Computed values

Task: estimate the N12 result for the Co-Zn-Al compound Co2ZnAl3 [P4/mmm, no. 123].
Answer: density of states N(E) averaged over approximately E_F ± 0.2 eV 0.465 states/eV per atom, spin polarization near E_F 3.82 % and maximum local spin moment 0.353 μB

Q: What does LDA (VWN) give for the (10-10) face of Ta-Nb compound Ta2Nb [P-3m1, no. 164] (thickness t = 8.0 Å)?
A: The density of states N(E) averaged over approximately E_F ± 0.2 eV is 1.496 states/eV per atom.

Task: estimate the DFT (PBEsol) result for a neutral Ca monovacancy (11-fold site) in Ca-Ga-Al compound Ca4Ga2Al [R-3m, no. 166] (28-atom supercell, elemental reference states).
Answer: E_form 1.4 eV

Q: What does hybrid DFT (HSE06) give for MgCd3Zn2Te5S [Cm, no. 8]?
A: The cell volume per atom is 31 A^3/atom.

Task: estimate the vdW-DF2 result for a neutral Al monovacancy (site 3 of 6) in Pt-Ni-Cu-Al compound PtNiCu2Al6 [P3m1, no. 156] (30-atom supercell, elemental reference states) (remark: doubtful: it includes the strain energy of another functional's geometry).
Answer: E_form 0.8 eV

Q: What does SOGGA11 give for ZrTi3Ta4Ge4 [Amm2]?
A: The formation energy is -0.6 eV per atom.

Q: What does mBEEF give for barium magnesium yttrium oxide (BaMgY2O5) [Immm, no. 71]?
A: The conduction-band effective mass is 0.76 m₀.

Task: estimate the DFT-LDA result for a neutral Mn vacancy in Cu2MnSiS4 [Pmn21] (32-atom cell, from the pure elements) (remark: doubtful: it includes the strain energy of another functional's geometry).
Answer: E_form 1.7 eV

Task: estimate the DFT-LDA result for the (11-20) face of CaHSBr [P63mc, no. 186] (thickness t = 10.8 Å) (remark: doubtful: it includes the strain energy of another functional's geometry).
Answer: specific surface energy 0.4 J/m^2

Q: What does DFT (PBEsol) give for the (10-10) face of Zr-Au-Cu compound Zr3Au3Cu2 [P-62m, no. 189] (thickness t = 11.9 Å)?
A: The calculated band-gap energy is 0.0 eV.

Task: estimate the HISS result for Ru on the Co site (next to 8 Co and 4 Cu) in Co-Ni-Cu compound Co5NiCu2 [Pmm2, no. 25] (substituted fraction x = 1/20) (remark: doubtful).
Answer: total spin magnetic moment of the cell 42.68 μB

Task: estimate the DFT-LDA result for Al2Si2S5O [Cm, no. 8] (remark: doubtful).
Answer: conduction-band effective mass 0.45 m₀

Q: What does DFT (r2SCAN) give for La2Ir2ZnPd [C2/m]?
A: The bulk modulus is 131 GPa.

Task: estimate the DFT (r2SCAN) result for a neutral Al vacancy (12-fold site) in Ti2CoAl2 [I4mm] (25-atom cell, from the pure elements).
Answer: E_form 3.1 eV

Q: What does DFT (PBEsol) give for Rb2SnBr2Cl4 [I4/mmm, no. 139]?
A: The cell volume per atom is 30 A^3/atom.

Q: What does DFT (r2SCAN) give for a film with its surfaces parallel to the (110) planes of Gd-Pd-Bi compound GdPdBi (approx. thickness 12 Å, La instead of the outermost Gd)?
A: The work function φ is 3.2 eV.

Task: estimate the DFT (PBEsol) result for the (101) surface of Pd2CuAl3 [P4/mmm] (8.6 Å film).
Answer: density of states N(E) averaged over approximately E_F ± 0.2 eV 0.417 states/eV per atom

Q: What does DFT (r2SCAN) give for Mg6Hg4SeSTe8 [Pm, no. 6]?
A: The formation energy is -0.7 eV per atom.

Q: What does hybrid DFT (HSE06) give for a neutral Y-on-Mg antisite in MgY2N [P63/mmc] (32-atom cell)?
A: The density of states N(E) averaged over approximately E_F ± 0.4 eV is 0.722 states/eV per atom.

Q: What does r²SCAN+SOC give for Sn substituting for Zn in Mg4Au2Zn [R-3m] (1 in 7)?
A: The density of states N(E) averaged over approximately E_F ± 0.4 eV is 0.289 states/eV per atom.

Task: estimate the PET-OMat-S (machine-learned potential) result for the Hf-Co-Ni compound Hf2CoNi6 [C2/m, no. 12].
Answer: formation energy -0.4 eV per atom

Q: What does r²SCAN+SOC give for Mo on the Nb site in niobium vanadium oxide (NbVO5) [Pmn21, no. 31] (25% Mo-doped)?
A: The total spin magnetic moment of the cell is 0.987 μB, the maximum local spin moment is 0.902 μB and the highest atom-resolved orbital moment m_L in absolute value is 0.007 μB.

Task: estimate the DFT (PBEsol) result for Bi on the Cd site (site 1 of 3) in cadmium zinc telluride (Cd3ZnTe4) [Pm, no. 6] (substituted fraction x = 1/12) (remark: doubtful).
Answer: substitutional energy 1.9 eV

Q: What does DFT (PBEsol) give for Cd5Se2STe2 [Imm2]?
A: The excess enthalpy over a mechanical mixture of Imm2 Cd5S3Te2 and Imm2 Cd5Se3Te2 is 1.674 meV atom⁻¹.